Calculated properties

Calculations on an inhibitor layer of 1-hexene (bound by BuCHCH2 + H* → C6H13*) on amorphous SiO₂ with 4.1×10¹⁴ OH/cm² (1.45 nm² slab cell, inhibitor loading 0.7 molecules/nm²) with r2SCAN+rVV10 (remark: one patch of a glass that a learned potential made; the slab has a lower form; this layer may not form) yield an E_HOMO − E_vac of the slab of -7.58 eV and a vacuum-referenced conduction band minimum (CBM) of the slab of -1.90 eV. With HSE06 on r2SCAN geometries, we obtain for 4H-SiC (P63mc) with N on 6.25% of the Si sites (3.0×10²¹ cm⁻³) (periodic array of neutral dopants, site beside 4 C (quasi-cubic), at the undoped r2SCAN lattice, site symmetry m, no spin-orbit coupling) (remark: not checked against measurements; another form is close in energy, and other methods may prefer it) a CBM energy of the doped crystal relative to the pristine CBM, after alignment at the host cores of 0.172 eV, a spectral weight retained by the conduction band edge of 90 %, a N character of the CBM of 1.6 % and a conduction band edge spin splitting (minority minus majority) of 0.032 eV. Calculations on C on Si's site next to interstitial H in 4H-SiC (P63mc) (4H polytype, charge -1, Cs symmetry, local vibrational mode: the highest of 3, mainly a stretch of C-H) with PBEsol at r2SCAN's lattice (remark: rough, as the stretch pulls hard on its neighbours) yield a harmonic frequency of 2205 1/cm. With HSE06-D3(BJ)//r2SCAN+rVV10, we obtain for the reaction O-H* + HfCp(NMe2)3 → O-Hf(C5H5)(NMe2)2* + HNMe2 (HfCp(NMe2)3 = (cyclopentadienyl)tris(dimethylamido)hafnium) at a full inhibitor layer of ethanethiol (bound by EtSH + OH* → C2H5S* + H2O; 3.3 per nm²), less one molecule per cell, on amorphous HfO2 with 6.7 OH per nm² (1.19 nm² cell) (remark: not checked against measurements; one patch of a glass that a learned potential made) a reaction energy including product desorption, relative to the separated reactants of -1.44 eV. Calculations on the gas-phase ion-pair formation e⁻ + P(tBu)Cl2 → PCl2⁻ + tBu⁺ + e⁻ with PBE0-D3(BJ)//ωB97X-D3(BJ) (remark: not checked against measurements) yield a thermochemical onset at 0 K of 7.85 eV. Calculations on missing O atom with N added, near the boundary of amorphous Al₂O₃ on amorphous InGaZnO₄ (d_int = 5.1 Å (in a-Al₂O₃, from interface #2)) with r2SCAN (remark: one site in one model; one charge is only metastable; the same calculation in HSE06 missed its lab check) yield a trap energy E_T − E_V for the 0/-1 transition, with respect to the a-InGaZnO₄ valence band of 1.83 eV. Calculations on the transition state of the gas-phase abstraction Ru(CH2CHCHCH2)(PhEt) + OH → Ru(cyclo[C(CHCH3)CHCHCHCHCH])(CH2CHCHCH2) + H2O (doublet path; PhEt: ethylbenzene) with ωB97X-D3(BJ) yield a length of the breaking C–H bond of 1.40 Å, a MBO of the breaking C–H bond of 0.49, a r_O–H (forming bond) of 1.25 Å and an O–H Mayer bond order (forming bond) of 0.45. Calculations on the etch step (*Ge)(*GeH)(*Si)Si(OH) + H2O(g) → (*GeH)(*Si)Si(OH)2 + *GeH (H2O breaking the Si-Ge back bond) on Si₀.₅Ge₀.₅(100)(2×1) with two H per dimer (one on each atom) (target Si bound before the step to O at 1.66 Å, another Si at 2.36 Å and two Ge neighbours at 2.40 and 2.47 Å, 2.40 Å bond severed, in-plane cell area 1.22 nm²) with RPBE//r2SCAN+rVV10 (remark: not checked against measurements; one random arrangement of the alloy) yield a ΔE_ads prior to reaction (< 0 when bound) of -0.15 eV, an energy change on forming the product from the separated reactants of 0.36 eV and an energy of reaction from isolated reactants to product at the most favorable site sampled of 0.33 eV.